Formula  Space group  System  Theory  Remark  Result
clean Ru(0001) surface  -  Al atom (bonded to C and 2 Cl, and to 3 Ru of the surface) of intact adsorbed AlMeCl2, coverage = 0.99/nm2  r²SCAN on r²SCAN+rVV10 geometries  at best metastable, as a reacted form is lower  ground-state q_Bader(Al) 2.14 e; Bader charge on core-ionised Al, counting the hole's positive charge 1.58 e; increase in the adsorbate's Bader electron population with the core hole (an overestimate of the charge transfer) 1.27
wurtzite aluminum nitride  P63mc  N vacancy next to Al-site Ca, charge state 0  DFT (r2SCAN)  the vacancy's electrons may be shared out unevenly  mean Bader charge on the 2 Al atoms in the lower-valued of 2 groups at 2.4 Å from the defect centre 1.81 e; Bader charge of one Al atom 2.4 Å from the defect center (higher value of the 2 types at that distance) 2.00 e; 3-atom average of the N net atomic charge (Bader) at 2.7 Å from the defect center -2.31 e; Bader charge on a single N atom at 2.8 Å from the defect centre -2.39 e; 4-atom average of the N net atomic charge (Bader) at 3.2 Å from the defect center -2.40 e; 2-atom average of the Al net atomic charge (Bader) at 3.3 Å from the defect center 2.40 e
Mo3Si (trimolybdenum silicide)  Pm-3n  vacancy-mediated migration of Al, substituting for Mo, as a complex with a vacant Mo site  DFT (r2SCAN)  -  Q_Bader(Al), lowest-energy state 1.66 e; local magnetic moment on Al in the most stable configuration 0 μ_B; defect relaxation volume in the ground state -5.6 Å³; minimum Al-Si distance in the ground state 2.63 angstrom; minimum Al-Mo distance in the ground state 2.67 angstrom
α-Al2O3  R-3c  Ca on Al's site next to F on O's site, charge -2  DFT (r2SCAN)  -  Bader charge on a single Al atom at 2.8 Å from the defect centre 2.52 e; mean Bader charge on the 2 O atoms in the lower-valued of 2 groups at 3.1 Å from the defect centre -1.69 e; Bader charge of one O atom 3.1 Å from the defect center (higher value of the 2 types at that distance) -1.63 e; Bader charge on a single O atom at 3.4 Å from the defect centre -1.64 e; Bader charge on a single O atom at 3.6 Å from the defect centre -1.67 e
4H-silicon carbide  -  interstitial C next to Si-site Al, 4H polytype, charge +3, on the Si site with 4 C at 1.88 to 1.89 Å, atom: Al with 5 C at 1.87 to 2.13 Å and 2 Si at 2.49 Å, part of the defect  DFT (r2SCAN)  -  Al Bader charge q (ground state) 2.32 e
hydroxylated hexagonal La2O3(0001), with 10.0 OH per nm²  -  Al atom (in C4H10Al; bonded to 2 C, and to 2 O of the surface) of the adsorbed product of the step O-H* + AlEt3 → O-AlEt2* + C2H6, coverage 0.83 per nm²  r²SCAN on r²SCAN+rVV10 geometries  one of several forms of this termination; the surface is metastable, as it has a lower form; the product may have lower forms  ground-state q_Bader(Al) 2.36 e
clean Al(111) surface  -  surface Al atom (bonded to 6 Al, and to B of the adsorbate; 0.3 Å above the adsorbate-free surface's top heavy atom) beside the adsorbed product of the step B2H6 → H* + B2H5* (B2H6 dissociates at its B-H bond), coverage = 0.91/nm2  r²SCAN on r²SCAN+rVV10 geometries  the product may have lower forms  ground-state q_Bader(Al) 0.98 e; Bader charge on core-ionised Al, counting the hole's positive charge -0.46 e
VN (vanadium mononitride)  P-6m2  vacancy-mediated migration of Al, initial configuration Al on N site plus V(N), ground-state pair has Al shifted to the V site  DFT (r2SCAN)  a structure wasn't relaxed in its final electronic state  q_Bader(Al) at the transition state 2.30 e; magnetic moment of Al at the transition state 0.01 μ_B; defect relaxation volume in the saddle-point configuration 13.4 Å³; d_min(Al-N) at the TS 1.81 angstrom; d_min(Al-V) at the TS 2.21 angstrom
clean Rh(111) surface  -  Al atom (bonded to N, and to 3 Rh of the surface) of intact adsorbed AlH3(NMe3), coverage = 1.01/nm2  r²SCAN on r²SCAN+rVV10 geometries  partly dissociated, with a bond stretched by over 18%  ground-state q_Bader(Al) 2.19 e; Bader charge on core-ionised Al, counting the hole's positive charge 1.55 e; increase in the adsorbate's Bader electron population with the core hole (an overestimate of the charge transfer) 1.58
F-terminated α-cristobalite SiO2(101) (4.9 F/nm²)  -  Al atom (bonded to O and 2 C, and to O of the surface) of intact adsorbed AlMe2(OiPr), coverage = 0.61/nm2  r²SCAN on r²SCAN+rVV10 geometries  -  ground-state q_Bader(Al) 2.34 e; Bader charge on core-ionised Al, counting the hole's positive charge 2.53 e; increase in the adsorbate's Bader electron population with the core hole (an overestimate of the charge transfer) 0.15
baddeleyite (zirconium dioxide)  -  Zr-site Ga next to Zr-site Al, charge 0, atom: Al with 6 O at 1.85 to 2.16 Å, part of the defect  DFT (r2SCAN)  -  Al Bader charge q (ground state) 2.52 e